{"compound": "WCo7", "space_group": "Fm-3m", "method": "r2SCAN meta-GGA", "lowest zone-center optical phonon frequency (negative if imaginary) [cm⁻¹]": 91.53}
{"compound": "Mg2AgAu3Cd10", "space_group": "Cm", "method": "PET-MAD-S 1.6 (machine-learned potential)", "lowest zone-center optical phonon frequency (negative if imaginary) [cm⁻¹]": 37.95}
{"compound": "YRh2GaGe", "space_group": "P4/nmm", "method": "r2SCAN meta-GGA", "lowest zone-center optical phonon frequency (negative if imaginary) [cm⁻¹]": 58.25}
{"compound": "C26H26S2", "space_group": "P-1", "system": "at 2 GPa", "method": "r²SCAN+D3(BJ)", "lowest zone-center optical phonon frequency (negative if imaginary) [cm⁻¹]": 70.67}